First-principles data

* Ta8Ru3Zn in P4/mmm, at p = 12 GPa: LDA density of states within about 0.4 eV of the Fermi level 0.721 states/eV per atom
* Ge6Si3C in R3m, -1.2% (0001) biaxial strain: r2SCAN volume 19.4 Å³/atom
* NbO in Pm-3m: OFR2 density of states within about 0.2 eV of the Fermi level 0.359 states/eV per atom
* PdCu3Au in Cm, at p = 4 GPa: r2SCAN lattice constant a 8.196 Å, lattice constant b 3.797 Å, lattice constant c 5.794 Å, density 12.44 g/cm³, mean distance to the nearest neighbour 2.576 Å, shortest distance from Au to its first shell of neighbours 2.588 Å
* face-centered cubic gold: PBEsol elastic constant C44 35.11 GPa, Poisson's ratio (Hill average) 0.435, longitudinal speed of sound in a polycrystal 3.279 km/s, transverse speed of sound in a polycrystal 1.110 km/s, elastic Debye temperature 146.2 K; vs measured: C44 = 42 GPa (cubic, single crystal, 296.5 K), Poisson's ratio = 0.42 (fcc), longitudinal speed of sound = 3.355 km/s (cubic, 0 K), transverse speed of sound = 1.225 km/s (cubic, 0 K), Debye temperature = 165 K (low-temperature value)
* Ba3Au2Zn2P4 in P-3m1, -1% biaxial strain in the (0001) plane: PBEsol (remark: doubtful) energy relative to the unstrained cell 2.082 meV/atom
* Ca2AuO2Cl in R-3m: HSE06 lattice constant a 3.764 Å, lattice constant c 27.96 Å, density 5.005 g/cm³, mean distance to the nearest neighbour 2.255 Å, shortest distance from Ca to its first shell of neighbours 2.249 Å, longest distance from Ca to its first shell of neighbours 2.249 Å
* F in R-3m, at 8 GPa: r2SCAN+D4 computed band gap 2.92 eV
* Ta3NbO5 in Cm: MACE-MPA-0 (machine-learned potential) (remark: doubtful: it relaxed to a cell whose proportions differ from the given one's by over 8%) shear modulus (Hill average) 64.29 GPa, Young's modulus (Hill average) 176.3 GPa, Poisson's ratio (Hill average) 0.371, longitudinal speed of sound in a polycrystal 5.322 km/s, transverse speed of sound in a polycrystal 2.412 km/s, elastic Debye temperature 354.1 K
* ilmenite-type zinc metatitanate in R-3, uniaxial [0001] strain of +0.5%: HSE06 mean transverse strain -0.106 %
* H3PO4 (orthophosphoric acid) in Cm, at p = 2 GPa: LDA computed band gap 5.77 eV
* GeBiSbSe4, two-dimensional (2D) nanosheet: PBEsol electron affinity 4.84 eV
* Ti2NbRuN4 in P-6m2: r2SCAN computed band gap 0.00 eV
* SrPbO3 in I4/mcm: PBEsol (remark: without LO-TO splitting) highest zone-center phonon frequency 601 cm-1
* TiCrPd4 in C2/m: PBEsol (remark: not the ground state) density 10.17 g/cm³, mean distance to the nearest neighbour 2.678 Å, lattice constant a 4.632 Å, lattice constant b 8.324 Å, lattice constant c 4.627 Å, β of the conventional cell 105.8 °
* MgBeMn2Te4 in R3m: MACE-MPA-0 (machine-learned potential) (remark: not the ground state; without LO-TO splitting) highest zone-center phonon frequency 461 cm-1
* MgNbCu2 in Fm-3m: r2SCAN volume 14.8 Å³/atom
* BeZrIrAl in F-43m: r2SCAN-L median energy of the optical transitions 2.640 eV
* Cs2K2HgSb2 in R-3m: PBEsol elastic Debye temperature 96.39 K
* SnGeSi10 in P3m1: r2SCAN shear modulus (Hill average) 58.70 GPa, Young's modulus (Hill average) 143.8 GPa, elastic constant C11 168.8 GPa, elastic constant C12 53.02 GPa, elastic constant C13 37.31 GPa, elastic constant C33 192.5 GPa
* Ta2FeCu in P4/mmm: HISS volume 14.8 Å³/atom
* LaIrPd in Imma, +1.5% (001) biaxial strain: rMS-RPBEl density of states within about 0.2 eV of the Fermi level 0.655 states/eV per atom
* Ru5Ge in Cmmm, [001]–[100] shear strain: +4.5%: r2SCAN mean distance to the nearest neighbour 2.591 Å, shortest distance from Ge to its first shell of neighbours 2.614 Å, longest distance from Ge to its first shell of neighbours 2.781 Å
* Na2MnS2 in Ibam, lattice parameters set to Na2CoS2 values: rMS-RPBEl net magnetic moment 1.00 μB/atom
* CrTi2HfN4 in Cmmm, +0.5% uniaxial strain along [010]: PET-OMat-S (machine-learned potential) volume 9.9 Å³/atom
* Zr4TaC3N2 in R-3m: r2SCAN volume 12.3 Å³/atom
* Nb2PtPd3 in Pmm2: r2SCAN lattice constant a 2.825 Å, lattice constant b 3.938 Å, lattice constant c 8.445 Å, density 12.37 g/cm³, mean distance to the nearest neighbour 2.789 Å
* Sc2RhCoGa4 in Amm2: r2SCAN density of states within about 0.2 eV of the Fermi level 0.654 states/eV per atom
* LaNiPtSn2 in P4/nmm: PET-OMat-S (machine-learned potential) formation energy -0.73 eV/atom
* CS2 (carbon bisulfide) in Cmce, at p = 3 GPa: r2SCAN+D3(BJ) (remark: doubtful) mean electron effective mass 0.98 m_e
* Ba3SrNi2Sb2O12 in P-4m2: PBEsol reflectance at 589 nm 30.88 %, refractive index at 589 nm 1.292, extinction coefficient at 589 nm 1.491, refractive index at 193 nm 2.312, extinction coefficient at 193 nm 0.368
* CoPt4Ni3Si4 in Pm, -1.5% (001) biaxial strain: r2SCAN computed band gap 0.00 eV